According to HISS, LaNRu2Si2 in I4/mmm has a density of states within about 0.4 eV of the Fermi energy of 0.143 states/eV per atom. According to DFT-HSE06, a neutral N_i center in Ag2La5Sb in I4/mcm (32-atom cell) has a density of states within about 0.4 eV of the Fermi energy of 0.907 states/eV per atom. At the BEEF-vdW level, a neutral v_Y center in AlCuMg3PdY3 in P3 (27-atom cell) shows a density of states within about 0.4 eV of the Fermi energy of 0.746 states/eV per atom. According to DFT-PBEsol, a Cd_Au center in Au4CaPd2 in I4/mmm (1 in 16) has a density of states within about 0.4 eV of the Fermi energy of 0.351 states/eV per atom. According to SCAN, a neutral vanadium-on-Au antisite in Ag2AuS4V in I-42m (32-atom cell) has a density of states within about 0.4 eV of the Fermi energy of 0.247 states/eV per atom, a spin polarisation near the Fermi level of 57.85 %, a net spin magnetization integrated over the cell of 4.005 Bohr magnetons and a maximum local spin moment of 1.965 Bohr magnetons. At the BEEF-vdW level, O5Sr2Ti2 in P4/mmm shows a density of states within about 0.4 eV of the Fermi energy of 0.355 states/eV per atom. According to DFT-PBEsol, Br substituting for N in Ti2InN in P63/mmc (1 in 8) has a density of states within about 0.4 eV of the Fermi energy of 0.586 states/eV per atom. According to vdW-DF2, a Na_Ir center in rutile iridium oxide (1 in 8) has a density of states within about 0.4 eV of the Fermi energy of 0.528 states/eV per atom. At the DFT-r2SCAN level, CaCu11Si in P-1 shows a density of states within about 0.4 eV of the Fermi energy of 0.305 states/eV per atom. According to DFT-HSE06, Ca2PdPt8Sr in C2/m has a density of states within about 0.4 eV of the Fermi energy of 0.472 states/eV per atom. At the DFT-r2SCAN level, Pd substituting for Cu in TiCu2Al in Fm-3m (1 in 16) shows a density of states within about 0.4 eV of the Fermi energy of 0.397 states/eV per atom. At the TASK level, MnPd6Bi in P4/mmm shows a density of states within about 0.4 eV of the Fermi energy of 0.562 states/eV per atom, a spin polarisation near the Fermi level of -5.28 % and a maximum local spin moment of 4.361 Bohr magnetons. According to AM05, PdTaZn2 in P4/mmm has a density of states within about 0.4 eV of the Fermi energy of 0.441 states/eV per atom. According to r²SCAN+SOC, a neutral Hf_Au center in AuHfPd2 in P4/mmm (32-atom cell) has a density of states within about 0.4 eV of the Fermi energy of 0.408 states/eV per atom. At the rVV10 level, Ba3NbTi2O9 in P-3m1 shows a density of states within about 0.4 eV of the Fermi energy of 0.209 states/eV per atom. At the DFT-PBEsol level, a neutral Sn vacancy (site 2 of 6) in Sn6Ge3Si in Cm (30-atom cell) shows a density of states within about 0.4 eV of the Fermi energy of 0.286 states/eV per atom. According to rev-vdW-DF2, a neutral Nb_W center (next to 4 Nb and 4 W) in NbW3 in Fm-3m (32-atom cell) has a density of states within about 0.4 eV of the Fermi energy of 0.444 states/eV per atom. According to DFT-r2SCAN, a neutral Al_Ga center (site 1 of 3) in Al3Ga4Sr2Zn in P-4m2 (30-atom cell) has a density of states within about 0.4 eV of the Fermi energy of 0.233 states/eV per atom. At the rev-vdW-DF2 level, a neutral Au_i center in AuPd5Sr8 in I-4 (28-atom cell) shows a density of states within about 0.4 eV of the Fermi energy of 0.459 states/eV per atom. At the MS-B86bl level, NiAu2Sb6 in P-31m shows a density of states within about 0.4 eV of the Fermi energy of 0.432 states/eV per atom. At the r²SCAN+rVV10 level, a Ni_Al center (site 2 of 3) in Al4La2Pd3Pt in P-4m2 (1 in 16) shows a density of states within about 0.4 eV of the Fermi energy of 0.676 states/eV per atom. According to DFT-PBEsol, SiTaTi in P4/mbm has a density of states within about 0.4 eV of the Fermi energy of 0.615 states/eV per atom, a polycrystalline shear modulus in the Voigt-Reuss-Hill approximation of 127.7 GPa, a Young's modulus (Voigt–Reuss–Hill average) of 312.4 GPa, an elastic stiffness coefficient c11 of 325.6 GPa, an elastic stiffness coefficient c12 of 134.2 GPa and an elastic stiffness coefficient c13 of 108.6 GPa. According to r²SCAN+SOC, a neutral v_C center (site 2 of 4) in C3HfTi5 in C2/m (36-atom cell) has a density of states within about 0.4 eV of the Fermi energy of 0.684 states/eV per atom. According to DFT-PBEsol, Fe3InPb2 in Cmmm has a density of states within about 0.4 eV of the Fermi energy of 0.722 states/eV per atom, a spin polarisation near the Fermi level of -32.59 %, a polycrystalline shear modulus in the Voigt-Reuss-Hill approximation of 47.89 GPa, a Young's modulus (Voigt–Reuss–Hill average) of 122.1 GPa, a maximum local spin moment of 2.152 Bohr magnetons and a Hill-averaged Poisson ratio of 0.275.